{"compound": "WS2", "system": "nanosheet, +1.5% uniaxial strain in its plane, at right angles to a shortest lattice vector", "method": "DFT (PBE)", "work function φ [eV]": 5.59}
{"compound": "BC8 Si", "system": "+3% biaxial strain in the (001) plane, other dimensions held", "method": "DFT (LDA)", "lowest zone-center optical phonon frequency (negative if imaginary) [cm^-1]": 163.2}
{"compound": "ordered Cs0.5K0.5GeBr3", "space_group": "Pm, #6", "system": "-3% uniaxial strain along [100], other dimensions held", "method": "HSE06@PBE", "calculated E_g^dir [eV]": 3.952}
{"compound": "YGa2Al3N6", "space_group": "Cm, #8", "method": "DFT (PBEsol)", "formation energy from the elements [eV/atom]": -1.12}
{"compound": "W5Ge3", "space_group": "P63/mcm, #193", "system": "+1% biaxial strain in the (10-10) plane", "method": "DFT (PBEsol)", "DOS within ~0.4 eV of E_F [states/eV per atom]": 0.697, "strain energy [meV atom⁻¹]": 3.405, "average in-plane stress (tensile positive) [GPa]": 3.421}
{"compound": "ordered Cd0.4Zn0.6S", "space_group": "R3m, #160", "system": "-3% biaxial strain in the (11-20) plane", "method": "Stillinger-Weber (force field)", "strain energy [meV atom⁻¹]": 19.60, "average in-plane stress (tensile positive) [GPa]": -5.016}
{"compound": "spinel CuRh2Se4", "system": "+1.6% biaxial strain in the (001) plane", "method": "DFT (PBEsol)", "cell volume per atom [Å³/atom]": 19.4}
{"compound": "CuZr", "space_group": "R-3m", "method": "PET-MAD-S 1.6 (machine-learned potential)", "remark": "doubtful: it relaxed to a cell whose proportions differ from the given one's by over 8%", "formation energy from the elements [eV/atom]": 0.18}